{"compound": "hexagonal ZrNi3Be2", "space_group": "#191", "method": "r2SCAN", "calculated E_gap [eV]": 0.00}
{"compound": "LuAgSe2", "space_group": "P3m1", "method": "r2SCAN", "calculated E_gap [eV]": 2.02}
{"compound": "monoclinic ordered FeSe0.5S1.5", "space_group": "#6", "method": "HSE06", "calculated E_gap [eV]": 1.90}
{"compound": "monoclinic GaTcI3Cl4", "space_group": "#11", "method": "r²SCAN+rVV10", "calculated E_gap [eV]": 0.92}
{"compound": "K2CuNbSe4", "space_group": "Fddd", "method": "r²SCANh", "calculated E_gap [eV]": 1.98}
{"compound": "rhombohedral MnScO3", "space_group": "#146", "method": "r²SCAN+U", "calculated E_gap [eV]": 1.47}
{"compound": "CsRb2As", "space_group": "Fm-3m", "method": "HSE06", "calculated E_gap [eV]": 1.45}
{"compound": "hexagonal TiRuSi", "space_group": "#189", "method": "r2SCAN", "calculated E_gap [eV]": 0.00}
{"compound": "rhombohedral NiSnF6", "space_group": "#148", "method": "PBE", "calculated E_gap [eV]": 1.54}
{"compound": "Mg3Mo2B6", "space_group": "Cmmm", "method": "r2SCAN", "calculated E_gap [eV]": 0.00}
{"compound": "CaMgP2S6", "space_group": "P312", "method": "PBE", "calculated E_gap [eV]": 2.70}
{"compound": "orthorhombic SO2Cl2", "space_group": "#43", "method": "HSE06", "calculated E_gap [eV]": 5.52}
{"compound": "tetragonal BaUO4", "space_group": "#88", "method": "r2SCAN", "calculated E_gap [eV]": 1.98}
{"compound": "monoclinic Li2LuScO4", "space_group": "#11", "method": "HSE06", "calculated E_gap [eV]": 6.00}
{"compound": "monoclinic Cs2TlSbCl6", "space_group": "#12", "method": "r²SCAN+rVV10", "calculated E_gap [eV]": 2.02}
{"compound": "tetragonal SrAlBO4", "space_group": "#82", "method": "HSE06", "calculated E_gap [eV]": 6.39}
{"compound": "ErCuSi", "space_group": "P63/mmc", "method": "PBE", "remark": "4f levels left out", "calculated E_gap [eV]": 0.00}
{"compound": "monoclinic Ni3O3(OH)", "space_group": "#12", "method": "r²SCAN+U", "calculated E_gap [eV]": 0.71}
{"compound": "Ac2ThSnS3", "space_group": "Cc", "method": "HSE06", "calculated E_gap [eV]": 0.46}
{"compound": "LiSr2Nb3O10", "space_group": "I-4m2", "method": "HSE06", "calculated E_gap [eV]": 2.89}
{"compound": "triclinic H2PO2Cl", "space_group": "#1", "method": "r²SCAN+D4", "calculated E_gap [eV]": 4.06}
{"compound": "triclinic LiNiFeV2O8", "space_group": "#2", "method": "r²SCAN+U", "calculated E_gap [eV]": 2.32}
{"compound": "monoclinic CsAlSeS", "space_group": "#15", "method": "HSE06", "calculated E_gap [eV]": 4.08}
{"compound": "ThMnNiGe2", "space_group": "I-4m2", "method": "PBE", "calculated E_gap [eV]": 0.00}